Calculated properties

compound	symmetry	method	B/G ratio	longitudinal sound velocity [km s⁻¹]	transverse elastic wave velocity v_t [km s⁻¹]	mean sound velocity v_m [km s⁻¹]	Θ_D [K]	amorphous limit of the lattice thermal conductivity [W m-1 K-1]
KC4O3SF9	P-1	r2SCAN+rVV10	2.28	3.37	1.77	1.98	255	0.72
K3AuSn4	Pmmn	r2SCAN	2.04	2.50	1.36	1.52	137	0.27